We ran r2SCAN+rVV10 on ScAl(OH)6 (R-3, #148) and found that its net spin moment is 0.00 μ_B/atom.

When SrBiF7 (P21) is calculated with r²SCAN, the net spin moment is 0.00 μ_B/atom.

We ran r²SCAN on Cs4BaU3O12 (I-4m2, #119) and found that its net spin moment is 0.00 μ_B/atom.

We ran r2SCAN+U on RuVO5 (Cc, #9) and found that its net spin moment is 0.00 μ_B/atom.

When RbAgI2 (Cmcm, #63) is calculated with r²SCAN, the net spin moment is 0.00 μ_B/atom.

We ran r2SCAN+rVV10 on FeMoO4Cl (P4/nmm, #129) and found that its net spin moment is 0.00 μ_B/atom.

When LiScTiO4 (C2, #5) is calculated with r²SCAN, the net spin moment is 0.00 μ_B/atom.

We ran r²SCAN on AuCd (P-31m, #162) and found that its net spin moment is 0.00 μ_B/atom.

When KGdRu4Ge4 (P4/mmm, #123) is calculated with GGA-PBE, the net spin moment is 0.00 μ_B/atom.

We ran r²SCAN on IrPSe (Pca2_1, #29) and found that its net spin moment is 0.00 μ_B/atom.

When Li2CoSn (F-43m, #216) is calculated with GGA-PBE, the net spin moment is 0.00 μ_B/atom.

We ran r²SCAN on MnSiN2 (P4_12_12, #92) and found that its net spin moment is 0.00 μ_B/atom.

We ran r2SCAN+rVV10 on RbPO3 (P2_1/c, #14) and found that its net spin moment is 0.00 μ_B/atom.

When Ce2AsO2 (P-3m1, #164) is calculated with r²SCAN, the net spin moment is 0.00 μ_B/atom.

When TlPd2O4 (I4_1/a, #88) is calculated with GGA-PBE, the net spin moment is 0.00 μ_B/atom.

When Ag2PdO2 (Immm, #71) is calculated with r2SCAN+rVV10, the net spin moment is 0.00 μ_B/atom.